Computed values

HSE06 gives CuPbSeTe (Pmn2₁) a calculated electronic band gap of 0.0 eV.

HSE06 predicts that TiMoRu₃Ir₃ (P4mm) (constrained to the TiMoRu₃Ni₃ lattice) has a calculated electronic band gap of 0.0 eV.

r²SCAN predicts that Ti4PtLi (P4/mmm) (-2.4% biaxial strain in the (110) plane) has a calculated electronic band gap of 0.0 eV.

evGW@r2SCAN predicts that CuHg2AlSe4 (I-4) (on the lattice of CuHg2AlS4) has a calculated electronic band gap of 0.9 eV.